compound; symmetry; case; functional; E_surf [J m⁻²]
orthorhombic ordered Rb0.5K0.5C; Pnma; (010)-oriented surface, t_film = 5.7 Å; HSE06 hybrid DFT; 0.2